Relaxed structures from a DFT study of an N vacancy near the interface of Al2SiO5 on GaN(0001)

They can include metastable forms and reference structures, such as a clean host or a free molecule. Learned potentials proposed many of the starting structures, and made any amorphous part.

A reaction's end (Al30Ga75H6N74O76Si15, charge +1), relaxed in r2SCAN:
276
Lattice="11.4785 0 0 -0.4415 11.47 0 0.5053 -0.5656 23.5528" pbc="T T T"
N 3.59 0.925 0.026
N 0.464 1.671 0.042
N 10.277 7.842 0.047
N 7.244 8.604 0.029
N 0.995 10.134 0.038
N 2.698 3.971 0.067
N 8.075 5.554 0.075
N 9.375 10.87 0.063
Ga 8.461 0.728 0.493
Ga 5.397 1.501 0.465
Ga 7.572 3.737 0.544
Ga 3.638 7.524 0.506
Ga 5.862 9.836 0.535
Ga 10.684 3.009 0.637
Ga 4.509 4.516 0.569
Ga 1.414 5.292 0.615
Ga 9.878 6.001 0.596
Ga 6.699 6.829 0.615
Ga 0.58 8.316 0.622
Ga 2.821 10.551 0.565
Ga 2.235 2.204 0.655
Ga 8.939 9.078 0.71
Ga -0.342 11.388 0.683
N 5.425 1.456 2.445
N 8.474 0.688 2.48
N 7.604 3.742 2.516
N 4.512 4.495 2.549
N 3.615 7.542 2.513
N 5.866 9.883 2.509
N 2.282 2.207 2.582
N 10.694 2.977 2.59
N 1.427 5.292 2.574
N 9.827 6.032 2.563
N 6.724 6.811 2.58
N 0.554 8.302 2.554
N 8.952 9.096 2.633
N 2.759 10.618 2.571
N -0.362 11.388 2.603
Ga 3.668 0.981 3.092
Ga 4.116 9.305 3.09
Ga 0.948 10.089 3.132
Ga 6.722 0.189 3.157
Ga 0.531 1.698 3.237
Ga 8.915 2.468 3.17
Ga 5.843 3.235 3.156
Ga 2.751 4.003 3.184
Ga 11.144 4.763 3.209
Ga 8.049 5.525 3.177
Ga 4.95 6.282 3.166
Ga 1.884 7.054 3.22
Ga 10.27 7.803 3.223
Ga 7.164 8.59 3.201
Ga 9.345 10.896 3.216
N 6.725 0.182 5.128
N 3.667 0.98 5.058
N 8.932 2.46 5.132
N 5.84 3.233 5.124
N 8.049 5.526 5.141
N 4.942 6.298 5.133
N 4.094 9.332 5.1
N 0.951 10.083 5.09
N 0.555 1.679 5.195
N 2.749 3.989 5.152
N 11.149 4.752 5.161
N 1.871 7.059 5.174
N 10.269 7.824 5.179
N 7.152 8.599 5.16
N 9.369 10.884 5.17
Ga 2.753 10.631 5.277
Ga 11.572 -0.108 5.824
Ga 8.491 0.689 5.793
Ga 5.407 1.458 5.768
Ga 2.328 2.217 5.805
Ga 10.697 2.968 5.788
Ga 7.606 3.737 5.766
Ga 4.516 4.515 5.772
Ga 1.434 5.266 5.796
Ga 9.82 6.029 5.777
Ga 6.708 6.801 5.767
Ga 3.636 7.565 5.804
Ga 0.557 8.329 5.819
Ga 8.923 9.093 5.797
Ga 5.833 9.875 5.795
H 2.164 0.145 6.67
H 2.154 11.185 7.149
N 8.508 0.679 7.745
N 5.368 1.446 7.726
N 10.713 2.959 7.742
N 7.602 3.725 7.722
N 4.503 4.524 7.729
N 1.443 5.265 7.747
N 9.837 6.034 7.723
N 6.698 6.8 7.719
N 5.776 9.879 7.749
N 11.605 -0.135 7.816
N 2.343 2.171 7.801
N 3.631 7.61 7.751
N 0.581 8.368 7.784
N 8.917 9.091 7.754
Ga 8.048 5.534 8.31
Ga 6.723 0.193 8.351
Ga 0.537 1.68 8.413
Ga 8.943 2.469 8.381
Ga 5.821 3.257 8.371
Ga 2.763 4 8.41
Ga 11.156 4.75 8.367
Ga 4.938 6.304 8.409
Ga 1.891 7.049 8.406
Ga 10.264 7.82 8.373
Ga 7.128 8.583 8.367
Ga 9.354 10.856 8.442
Ga 3.684 0.925 8.531
Ga 3.98 9.405 8.473
Ga 0.98 10.088 8.609
N 8.069 5.548 10.235
N 6.711 0.228 10.269
N 8.948 2.488 10.34
N 5.81 3.261 10.317
N 11.166 4.75 10.315
N 1.892 7.049 10.338
N 10.306 7.811 10.309
N 7.137 8.57 10.304
N 0.503 1.684 10.374
N 2.741 4.001 10.375
N 4.932 6.259 10.364
N 4.066 9.296 10.423
N 9.309 10.854 10.419
N 3.641 0.912 10.464
N 0.971 10.157 10.579
Ga 2.275 2.215 10.928
Ga 7.598 3.795 10.859
Ga 9.826 6.033 10.861
Ga 6.713 6.778 10.896
Ga 5.846 9.884 10.913
Ga 8.437 0.713 10.977
Ga 5.425 1.467 10.98
Ga 10.694 3.004 10.993
Ga 1.429 5.294 10.982
Ga 0.572 8.291 10.997
Ga 8.902 9.014 11.018
Ga 11.471 -0.058 11.096
Ga 4.5 4.508 11.066
Ga 3.638 7.513 11.137
Ga 2.823 10.574 11.192
H 9.009 8.648 12.495
O 6.029 10.391 12.607
O 7.571 3.838 12.705
O 9.788 5.683 12.706
O 6.831 6.408 12.679
O 8.352 1.095 12.841
O 5.46 1.823 12.825
O 2.223 2.099 12.78
O 0.972 8.163 12.794
O 11.081 0.379 12.931
O 11.092 3.16 12.895
O 4.156 4.159 12.928
O 1.176 5.451 12.877
O 3.566 7.055 12.908
O 3.331 10.394 12.938
Al 7.119 2.273 13.427
Al 0.604 1.788 13.547
Al 11.126 4.836 13.509
Al 8.186 5.439 13.516
Al 3.864 2.241 13.63
Al 2.143 6.658 13.812
Al 9.495 0.187 13.907
O 8.132 10.096 14.027
Si 6.443 10.093 14.101
Si 0.549 8.823 14.216
Al 6.337 7.05 14.284
Si 2.87 10.788 14.417
Si 4.271 4.768 14.462
O 10.485 8.884 14.476
O 1.323 10.214 14.456
O 8.113 7.039 14.623
O 5.919 8.66 14.601
O 3.455 0.889 14.658
O 8.773 4.48 14.875
O 5.558 5.601 14.853
Al 8.827 8.634 14.862
O 7.119 2.414 15.094
O 2.943 5.517 15.117
O 1.155 7.548 15.114
O 6.462 -0.272 15.167
O 0.782 1.747 15.218
O 4.082 3.256 15.153
O 11.197 5.253 15.283
O 9.724 0.768 15.479
O 3.546 10.278 15.876
Si 9.764 4.764 16.044
O 8.621 9.23 16.435
Al 0.091 6.762 16.458
Al 1.062 0.841 16.598
Si 6.672 2.453 16.585
Al 5.609 -0.36 16.664
Al 3.625 2.418 16.776
O 5.304 1.537 16.85
O 10.105 3.384 16.882
O 0.754 10.594 16.894
Al 9.491 1.384 17.024
O 1.772 3.524 16.998
Al 2.776 5.06 16.986
O 9.69 6.127 16.963
O 6.615 3.909 17.224
O 2.688 0.994 17.324
O 1.456 6.191 17.442
O 11.151 8.162 17.419
Al 2.652 10.655 17.423
O 7.771 1.615 17.531
Al 11.714 3.256 17.733
O 3.886 6.632 17.7
O 6.702 6.804 17.733
O 4.013 3.907 17.762
Si 8.137 9.711 17.842
O 6.523 10.138 17.758
O 11.304 1.404 17.902
Si 0.383 9.438 17.989
O 9.358 -0.27 18.238
Al 8.423 6.751 18.232
O 2.018 9.075 18.215
O 4.209 10.83 18.236
Si 5.315 6.917 18.528
Al 2.407 7.344 18.455
Al 5.57 4.099 18.598
O 8.427 8.458 18.842
O 11.315 4.11 19.201
Al 5.442 10.08 19.225
O 11.232 10.203 19.228
Al 10.738 0.157 19.26
O 8.813 5.316 19.27
O 4.959 8.318 19.298
Al 7.538 1.728 19.382
O 9.159 2.547 19.447
O 6.203 2.825 19.637
O 5.386 5.6 19.554
Si 9.743 4.096 19.671
O 7.094 0.078 19.956
O 2.069 6.982 20.061
O 10.674 0.905 20.91
O 5.358 10.032 21.09
O 1.747 -0.37 21.299
O 7.66 1.962 21.343
O 1.419 2.566 21.286
O 10.097 3.819 21.302
O 2.33 4.725 21.281
O 9.39 7.3 21.278
O 6.359 7.498 21.34
O 8.053 9.863 21.34
O 4.613 2.607 21.41
O 0.238 8.645 21.449
O 2.94 9.057 21.367
Al 9.429 2.142 21.54
Si 6.243 2.935 21.502
Al 0.454 4.229 21.529
O 6.709 4.477 21.493
Al 5.68 5.873 21.492
O 0.277 6.018 21.456
Si 2.428 6.349 21.486
O 4.059 6.678 21.504
Al 4.617 8.435 21.5
Si 6.766 10.809 21.471
Al 0.829 0.994 21.74
Al 7.938 8.142 21.672
Al 3.052 3.207 21.769
Si 10.873 7.311 21.84
Si 1.523 9.592 21.806
H 4.044 0.354 22.557
H 8.54 4.998 22.607
H 9.869 10.226 22.597
N 7.187 -0.341 23.247
N 9.464 1.934 23.435
N 6.318 2.698 23.41
N 2.316 6.515 23.355
N 11.693 4.168 23.496
N 5.482 5.712 23.522
N 4.636 8.735 23.494

A reaction's end (Al30Ga75H6N74O76Si15, charge +1), relaxed in r2SCAN:
276
Lattice="11.4785 0 0 -0.4415 11.47 0 0.5053 -0.5656 23.5528" pbc="T T T"
N 3.594 0.942 0.019
N 7.245 8.621 0.038
N 1 10.151 0.038
N 0.467 1.677 0.052
N 2.7 3.986 0.07
N 8.081 5.571 0.074
N 10.288 7.861 0.064
N 9.387 10.884 0.079
Ga 8.465 0.737 0.493
Ga 5.399 1.513 0.467
Ga 7.578 3.751 0.538
Ga 3.642 7.546 0.524
Ga 5.857 9.847 0.549
Ga 10.689 3.02 0.639
Ga 4.512 4.532 0.566
Ga 1.418 5.312 0.617
Ga 9.883 6.019 0.603
Ga 6.702 6.843 0.617
Ga 2.825 10.569 0.57
Ga 2.24 2.216 0.658
Ga 0.59 8.346 0.651
Ga 8.941 9.094 0.72
Ga -0.326 11.394 0.709
N 5.426 1.469 2.447
N 8.483 0.698 2.483
N 7.612 3.759 2.509
N 4.516 4.516 2.543
N 3.619 7.575 2.532
N 5.856 9.893 2.525
N 2.768 10.642 2.549
N 2.285 2.224 2.583
N 10.695 2.992 2.59
N 1.428 5.316 2.575
N 9.834 6.054 2.568
N 6.729 6.827 2.581
N 0.568 8.35 2.592
N 8.952 9.113 2.644
N -0.338 11.39 2.634
Ga 3.664 0.98 3.109
Ga 5.847 3.253 3.139
Ga 4.091 9.351 3.143
Ga 6.725 0.199 3.155
Ga 0.534 1.714 3.234
Ga 8.917 2.48 3.165
Ga 2.754 4.022 3.172
Ga 11.147 4.779 3.206
Ga 8.054 5.542 3.172
Ga 4.953 6.304 3.161
Ga 1.888 7.076 3.227
Ga 10.279 7.828 3.228
Ga 7.162 8.607 3.204
Ga 1.01 10.13 3.214
Ga 9.36 10.908 3.225
N 3.666 1.032 5.049
N 6.729 0.186 5.13
N 8.931 2.467 5.128
N 5.852 3.262 5.104
N 2.747 4.02 5.137
N 8.055 5.542 5.137
N 4.948 6.313 5.129
N 4.07 9.371 5.141
N 0.548 1.696 5.191
N 11.147 4.764 5.159
N 1.87 7.077 5.183
N 10.278 7.843 5.183
N 7.155 8.609 5.169
N 1.022 10.139 5.199
N 9.387 10.895 5.183
Ga 2.8 10.727 5.61
Ga 5.422 1.49 5.735
Ga 11.595 -0.086 5.837
Ga 8.495 0.693 5.788
Ga 2.315 2.245 5.767
Ga 10.693 2.979 5.78
Ga 7.614 3.751 5.754
Ga 4.517 4.525 5.752
Ga 1.431 5.284 5.789
Ga 9.824 6.043 5.772
Ga 6.711 6.808 5.764
Ga 3.639 7.578 5.791
Ga 0.563 8.351 5.832
Ga 8.928 9.105 5.797
Ga 5.824 9.877 5.791
H 2.97 11.235 7.232
N 8.502 0.665 7.744
N 5.426 1.484 7.693
N 2.294 2.225 7.75
N 10.7 2.947 7.736
N 7.613 3.727 7.712
N 4.503 4.493 7.712
N 1.424 5.262 7.741
N 9.823 6.012 7.718
N 6.697 6.791 7.723
N 3.63 7.512 7.746
N 11.624 -0.141 7.819
N 0.528 8.306 7.789
N 8.913 9.085 7.759
N 5.749 9.861 7.763
Ga 6.714 0.185 8.349
Ga 3.684 1.052 8.346
Ga 8.048 5.522 8.31
Ga 0.528 1.677 8.401
Ga 8.937 2.459 8.376
Ga 5.845 3.261 8.357
Ga 2.749 4.017 8.392
Ga 11.145 4.735 8.361
Ga 4.951 6.239 8.407
Ga 1.867 7.027 8.413
Ga 10.235 7.783 8.376
Ga 7.14 8.569 8.374
Ga 9.35 10.852 8.44
H 2.539 9.899 8.482
Ga 4.116 9.159 8.56
Ga 0.87 10.006 8.623
N 8.062 5.525 10.236
N 6.705 0.2 10.266
N 3.623 0.85 10.294
N 8.942 2.47 10.336
N 5.805 3.236 10.301
N 11.163 4.73 10.311
N 1.892 7.026 10.348
N 10.295 7.782 10.317
N 7.138 8.548 10.311
N 0.493 1.661 10.36
N 2.739 3.972 10.359
N 4.932 6.226 10.367
N 9.299 10.837 10.415
N 4.097 9.244 10.469
N 0.932 10.124 10.591
Ga 5.392 1.433 10.923
Ga 2.28 2.165 10.869
Ga 7.59 3.772 10.858
Ga 9.818 6.005 10.866
Ga 6.712 6.754 10.902
Ga 5.865 9.867 10.946
Ga 8.429 0.699 10.975
Ga 10.693 2.984 10.986
Ga 1.426 5.261 10.982
Ga 0.559 8.256 11.015
Ga 8.904 8.995 11.022
Ga 11.457 -0.078 11.099
Ga 4.497 4.473 11.06
Ga 2.801 10.544 11.134
Ga 3.636 7.464 11.168
H 9.008 8.646 12.502
O 6.027 10.389 12.63
O 2.239 2.044 12.725
O 7.553 3.819 12.702
O 9.782 5.652 12.708
O 6.832 6.398 12.686
O 8.341 1.08 12.838
O 5.432 1.797 12.774
O 0.976 8.121 12.807
O 11.074 0.366 12.927
O 11.102 3.138 12.884
O 4.147 4.143 12.923
O 1.178 5.423 12.878
O 3.568 7.03 12.935
O 3.313 10.442 12.887
Al 7.09 2.247 13.407
Al 0.619 1.764 13.523
Al 11.126 4.809 13.509
Al 8.179 5.416 13.519
Al 3.858 2.228 13.611
Al 2.132 6.635 13.823
Al 9.492 0.184 13.909
O 8.141 10.086 14.033
Si 6.455 10.082 14.119
Si 0.553 8.802 14.222
Al 6.342 7.037 14.295
O 1.335 10.192 14.434
Si 2.872 10.788 14.389
Si 4.266 4.755 14.459
O 10.489 8.871 14.477
O 3.453 0.885 14.65
O 8.118 7.026 14.627
O 5.928 8.649 14.613
O 5.554 5.587 14.85
O 8.761 4.46 14.881
Al 8.833 8.622 14.871
O 7.075 2.407 15.073
O 4.077 3.24 15.142
O 2.939 5.499 15.12
O 1.154 7.532 15.128
O 6.479 -0.276 15.178
O 0.798 1.732 15.192
O 11.192 5.236 15.279
O 9.725 0.771 15.478
O 3.551 10.272 15.848
Si 9.759 4.751 16.042
O 8.623 9.227 16.439
Al 0.084 6.747 16.469
Al 1.059 0.833 16.584
Si 6.663 2.449 16.576
Al 5.61 -0.362 16.665
Al 3.619 2.409 16.77
O 5.299 1.53 16.852
O 10.105 3.372 16.878
O 0.747 10.581 16.87
Al 9.492 1.385 17.026
O 1.773 3.509 16.99
Al 2.775 5.05 16.988
O 9.69 6.116 16.96
O 6.609 3.906 17.214
O 2.685 0.979 17.31
O 1.453 6.176 17.447
O 11.146 8.152 17.424
Al 2.652 10.642 17.397
O 7.769 1.617 17.521
Al 11.716 3.25 17.73
O 3.884 6.626 17.695
O 6.702 6.802 17.728
O 4.011 3.899 17.757
Si 8.14 9.711 17.847
O 6.527 10.139 17.764
O 11.309 1.399 17.893
Si 0.382 9.433 17.977
O 9.361 -0.269 18.24
Al 8.422 6.749 18.233
O 2.018 9.067 18.194
O 4.205 10.816 18.221
Si 5.314 6.916 18.523
Al 2.406 7.339 18.453
Al 5.569 4.1 18.592
O 8.429 8.455 18.845
O 11.316 4.118 19.185
Al 5.438 10.077 19.222
O 11.242 10.206 19.218
Al 10.745 0.157 19.26
O 8.815 5.319 19.272
O 4.959 8.317 19.289
Al 7.54 1.735 19.38
O 9.165 2.55 19.438
O 6.207 2.833 19.635
O 5.383 5.601 19.55
Si 9.749 4.099 19.666
O 7.093 0.089 19.959
O 2.066 6.99 20.061
O 10.68 0.911 20.908
O 5.359 10.035 21.085
O 1.75 -0.358 21.297
O 7.666 1.98 21.34
O 1.419 2.578 21.297
O 10.107 3.824 21.295
O 2.328 4.739 21.293
O 9.393 7.306 21.298
O 6.361 7.507 21.342
O 8.055 9.87 21.339
O 4.615 2.625 21.409
O 2.937 9.063 21.366
Al 9.435 2.149 21.54
Si 6.247 2.949 21.501
Al 0.458 4.242 21.547
O 6.708 4.491 21.495
Al 5.676 5.885 21.496
O 0.285 6.035 21.471
Si 2.422 6.365 21.493
O 4.056 6.688 21.506
Al 4.615 8.445 21.513
O 0.235 8.661 21.454
Si 6.766 10.815 21.471
Al 0.832 1.003 21.748
Al 7.938 8.151 21.681
Al 3.054 3.22 21.774
Si 1.524 9.605 21.81
Si 10.878 7.327 21.856
H 4.048 0.374 22.551
H 8.548 5.019 22.607
H 9.895 10.239 22.612
N 7.189 -0.331 23.247
N 9.469 1.944 23.434
N 6.322 2.711 23.409
N 2.318 6.536 23.369
N 11.695 4.181 23.504
N 5.482 5.732 23.527
N 4.637 8.75 23.492

A reaction's end (Al30Ga75H6N74O76Si15, charge +1), relaxed in HSE06:
276
Lattice="11.4785 0 0 -0.4415 11.47 0 0.5053 -0.5656 23.5528" pbc="T T T"
N 3.587 0.927 0.037
N 7.247 8.597 0.041
N 0.46 1.67 0.052
N 2.697 3.973 0.078
N 8.077 5.551 0.083
N 10.282 7.844 0.065
N 0.995 10.138 0.055
N 9.375 10.87 0.077
Ga 8.461 0.729 0.495
Ga 5.396 1.498 0.468
Ga 7.573 3.734 0.544
Ga 3.636 7.518 0.498
Ga 5.868 9.835 0.532
Ga 10.68 3.009 0.64
Ga 4.51 4.511 0.572
Ga 1.416 5.296 0.623
Ga 9.875 6.004 0.611
Ga 6.698 6.822 0.62
Ga 0.584 8.323 0.641
Ga 2.82 10.554 0.576
Ga 2.23 2.206 0.66
Ga 8.94 9.079 0.72
Ga -0.342 11.388 0.698
N 8.471 0.689 2.485
N 5.419 1.452 2.451
N 7.601 3.741 2.519
N 3.613 7.527 2.498
N 5.877 9.881 2.5
N 2.273 2.212 2.583
N 10.685 2.981 2.591
N 4.511 4.488 2.551
N 1.423 5.296 2.58
N 9.826 6.039 2.574
N 6.724 6.807 2.584
N 0.56 8.32 2.578
N 8.957 9.099 2.641
N 2.764 10.618 2.585
N -0.358 11.388 2.62
Ga 3.657 0.989 3.095
Ga 4.128 9.286 3.061
Ga 6.717 0.185 3.16
Ga 0.523 1.707 3.239
Ga 8.909 2.468 3.173
Ga 5.841 3.23 3.157
Ga 2.746 4.005 3.186
Ga 11.141 4.766 3.212
Ga 8.049 5.523 3.181
Ga 4.95 6.274 3.16
Ga 1.886 7.057 3.222
Ga 10.275 7.81 3.234
Ga 7.17 8.586 3.196
Ga 0.958 10.104 3.164
Ga 9.345 10.9 3.225
N 4.117 9.291 5.032
N 6.709 0.173 5.135
N 3.633 0.991 5.059
N 8.921 2.458 5.133
N 5.834 3.224 5.126
N 8.054 5.522 5.144
N 4.951 6.281 5.13
N 0.538 1.696 5.189
N 2.74 3.99 5.152
N 11.144 4.759 5.161
N 1.874 7.065 5.176
N 10.287 7.836 5.186
N 7.171 8.587 5.158
N 0.988 10.123 5.155
N 9.376 10.892 5.176
Ga 2.794 10.624 5.255
Ga 11.581 -0.078 5.843
Ga 8.482 0.686 5.796
Ga 5.385 1.458 5.777
Ga 2.302 2.215 5.8
Ga 10.682 2.978 5.786
Ga 7.598 3.734 5.767
Ga 4.509 4.503 5.766
Ga 1.429 5.272 5.793
Ga 9.823 6.041 5.78
Ga 6.714 6.792 5.763
Ga 3.647 7.555 5.775
Ga 0.574 8.345 5.841
Ga 8.938 9.1 5.797
Ga 5.843 9.845 5.769
H 4.047 10.922 6.705
H 3.424 10.787 7.155
N 8.479 0.677 7.747
N 5.306 1.422 7.744
N 10.684 2.978 7.737
N 7.58 3.721 7.723
N 4.492 4.503 7.723
N 1.431 5.281 7.742
N 9.835 6.054 7.723
N 6.7 6.795 7.718
N 3.638 7.572 7.736
N 11.59 -0.1 7.804
N 2.291 2.195 7.779
N 0.606 8.413 7.792
N 8.929 9.099 7.751
N 5.788 9.849 7.75
Ga 8.052 5.529 8.306
Ga 6.695 0.191 8.357
Ga 0.504 1.7 8.404
Ga 8.923 2.47 8.377
Ga 5.8 3.229 8.371
Ga 2.742 4.009 8.4
Ga 11.145 4.762 8.36
Ga 4.952 6.258 8.403
Ga 1.876 7.065 8.4
Ga 10.296 7.849 8.367
Ga 7.166 8.569 8.368
Ga 9.36 10.869 8.432
Ga 3.558 0.927 8.53
Ga 1.113 10.212 8.524
Ga 4.142 9.21 8.564
N 8.07 5.548 10.229
N 6.704 0.226 10.275
N 8.942 2.493 10.334
N 5.807 3.261 10.314
N 11.162 4.756 10.306
N 1.894 7.056 10.33
N 10.313 7.817 10.301
N 7.14 8.569 10.304
N 0.496 1.698 10.366
N 2.732 4.007 10.366
N 4.934 6.254 10.359
N 9.309 10.864 10.408
N 3.629 0.924 10.464
N 4.079 9.287 10.457
N 0.976 10.178 10.548
Ga 2.263 2.225 10.932
Ga 7.594 3.796 10.857
Ga 9.827 6.043 10.85
Ga 6.718 6.774 10.892
Ga 5.868 9.891 10.94
Ga 8.438 0.72 10.968
Ga 5.412 1.47 10.973
Ga 10.689 3.011 10.987
Ga 1.419 5.302 10.971
Ga 0.58 8.325 10.966
Ga 8.915 9.022 11.002
Ga 11.479 -0.055 11.073
Ga 4.493 4.5 11.057
Ga 3.628 7.49 11.15
Ga 2.8 10.59 11.18
H 9.011 8.658 12.486
O 6.02 10.39 12.63
O 7.569 3.836 12.702
O 9.787 5.682 12.691
O 6.841 6.409 12.674
O 8.346 1.096 12.832
O 5.458 1.829 12.82
O 2.216 2.109 12.78
O 0.97 8.171 12.77
O 11.077 0.39 12.915
O 11.091 3.165 12.887
O 4.152 4.157 12.923
O 1.168 5.451 12.866
O 3.56 7.039 12.912
O 3.316 10.412 12.924
Al 7.117 2.274 13.428
Al 0.597 1.791 13.542
Al 11.118 4.838 13.501
Al 8.194 5.437 13.506
Al 3.86 2.241 13.624
Al 2.139 6.639 13.809
Al 9.496 0.193 13.893
O 8.145 10.095 14.015
Si 6.461 10.086 14.113
Si 0.554 8.811 14.196
Al 6.352 7.043 14.28
Si 2.868 10.79 14.408
Si 4.273 4.765 14.454
O 10.493 8.871 14.467
O 1.334 10.194 14.46
O 8.124 7.035 14.612
O 5.943 8.651 14.602
O 3.447 0.89 14.651
O 5.557 5.601 14.836
O 8.794 4.482 14.86
Al 8.837 8.631 14.851
O 7.124 2.412 15.097
O 4.091 3.253 15.145
O 2.948 5.505 15.113
O 1.156 7.534 15.091
O 6.49 -0.286 15.186
O 0.774 1.735 15.211
O 11.204 5.255 15.275
O 9.717 0.769 15.465
O 3.558 10.287 15.862
Si 9.776 4.765 16.035
Al 0.103 6.762 16.448
O 8.613 9.228 16.419
Al 1.084 0.849 16.594
Si 6.684 2.444 16.59
Al 5.617 -0.367 16.666
O 5.319 1.528 16.849
Al 3.645 2.412 16.765
O 10.109 3.386 16.871
O 0.782 10.604 16.897
Al 9.497 1.36 17.016
O 1.773 3.517 16.99
Al 2.778 5.047 16.98
O 9.7 6.123 16.956
O 6.611 3.894 17.235
O 2.708 0.997 17.318
O 1.468 6.19 17.432
O 11.173 8.17 17.397
Al 2.665 10.653 17.409
O 7.787 1.617 17.542
Al 11.712 3.252 17.713
O 3.894 6.62 17.707
O 4.013 3.897 17.756
O 6.708 6.785 17.758
Si 8.149 9.7 17.834
O 6.538 10.13 17.774
O 11.306 1.398 17.889
Si 0.404 9.438 17.977
O 9.374 -0.282 18.227
Al 8.434 6.738 18.231
O 2.033 9.068 18.201
O 4.221 10.814 18.226
Si 5.318 6.902 18.541
Al 2.416 7.336 18.453
Al 5.565 4.088 18.603
O 8.451 8.446 18.824
O 11.322 4.101 19.179
Al 5.448 10.063 19.224
O 11.252 10.204 19.214
Al 10.751 0.152 19.251
O 8.838 5.314 19.27
O 4.964 8.305 19.302
Al 7.542 1.73 19.395
O 9.165 2.547 19.469
O 6.201 2.819 19.648
O 5.375 5.587 19.564
Si 9.764 4.093 19.667
O 7.106 0.078 19.973
O 2.075 6.982 20.06
O 10.685 0.905 20.901
O 5.36 10.024 21.085
O 1.746 -0.371 21.319
O 7.662 1.974 21.349
O 1.423 2.57 21.311
O 10.124 3.822 21.297
O 2.325 4.728 21.3
O 9.399 7.298 21.302
O 4.614 2.622 21.421
O 6.354 7.491 21.357
O 2.936 9.053 21.389
O 8.045 9.844 21.351
Al 9.436 2.148 21.527
Si 6.245 2.939 21.506
O 6.703 4.48 21.502
Al 5.669 5.869 21.505
O 0.305 6.033 21.48
Si 2.409 6.355 21.495
O 4.048 6.678 21.519
Al 4.614 8.432 21.514
O 0.238 8.65 21.47
Si 6.766 10.796 21.474
Al 0.464 4.233 21.565
Al 0.829 0.996 21.749
Al 7.937 8.127 21.69
Al 3.054 3.214 21.783
Si 1.523 9.594 21.826
Si 10.88 7.316 21.861
H 4.038 0.353 22.57
H 8.543 4.996 22.617
H 9.873 10.225 22.613
N 7.187 -0.344 23.246
N 9.464 1.933 23.43
N 6.319 2.694 23.415
N 2.312 6.519 23.367
N 11.691 4.172 23.515
N 5.482 5.708 23.528
N 4.636 8.737 23.507
